DFT results

* ReHo₂B₆ [Pbam, #55]: r²SCAN bare plasma frequency ω_pl 2.35 eV, RMS Fermi velocity 3.54 ×10⁵ m/s, resistivity–mean free path product (ρλ) 34.5 ×10⁻¹⁶ Ω m², smallest principal plasma frequency 1.29 eV, largest intraband plasma frequency 3.37 eV, product of bulk resistivity and mean free path (ρ_0λ) along the optimal axis 17.0 ×10⁻¹⁶ Ω m²
* PaCa₃N₄ [P2/c, #13]: r²SCAN magnetic polarization J 0.096 T, spin polarisation P(E_F) -100 %